Simulation summary

LaSi$_2$P$_6$ [Cmc2$_1$, No. 36]
functional: DFT-HSE06
calculated VBM–CBM gap: 1.4 eV

β-lead orthovanadate
functional: DFT-HSE06
calculated VBM–CBM gap: 4.1 eV

TiPd$_7$Pb$_2$ [I4/mmm, No. 139]
functional: DFT-r2SCAN
E$_{form}$: -0.4 eV atom⁻¹

Zn3SeS2 [Cc]
functional: r2SCAN+rVV10
average volume per atom: 20 Å³/atom

Cd$_3$UO$_6$ [P2$_1$/c, No. 14]
functional: DFT-r2SCAN
bulk modulus K: 132 GPa

iron tellurate [P4$_2$/mnm, No. 136]
functional: r2SCAN+U
calculated VBM–CBM gap: 2.2 eV

CaB$_2$C$_6$ [Amm2, No. 38]
functional: DFT-HSE06
calculated smallest direct gap: 0.94 eV

Ca$_{23}$Hf$_4$GeO$_{32}$ [Cm, No. 8]
functional: DFT-r2SCAN
magnetic moment: 0.0 Bohr magnetons per atom

LiMgPdGa [F$\bar{4}$3m, No. 216]
functional: DFT-r2SCAN
density: 5.73 g/cc
ΔE vs. competing phases: -7 meV/atom
E$_{coh}$: 3.12 eV atom⁻¹
total DOS at the Fermi energy: 0.31 per eV per atom

Ho$_2$CoC [Immm, No. 71]
functional: DFT-r2SCAN
density: 8.34 g/cc
total DOS at the Fermi energy: 0.61 per eV per atom

Mn$_4$Fe$_3$Al$_2$ [P$\bar{1}$, No. 2]
functional: DFT-r2SCAN
bulk modulus K: 103 GPa

Pm$_4$HgSe$_3$ [I4/mmm, No. 139]
functional: DFT-r2SCAN
elongation of the Wulff polyhedron: 1.02
particle flatness (Wulff model): 1
weighted surface energy of the Wulff shape: 0.67 J m-2
E$_{form}$ (5 nm NP): -1.584 eV atom⁻¹
area fraction of {001} facets in the Wulff shape: 32.8 %

GdInO3 [P63cm], carriers: electrons
functional: HSE06 with spin-orbit coupling where it matters, over all directions
remark: without spin-orbit coupling
conduction-band effective mass: 0.39 m_e

CsU$_3$O$_9$ [P6/mmm, No. 191]
functional: DFT-HSE06
calculated VBM–CBM gap: 0.0 eV

Y$_2$ZrN$_3$ [P$\bar{3}$m1, No. 164]
functional: DFT-PBEsol
average volume per atom: 13 Å³/atom

Sr$_5$Mn$_5$O$_{13}$ [P4/m, No. 83]
functional: DFT-r2SCAN
E$_{form}$: -2.6 eV atom⁻¹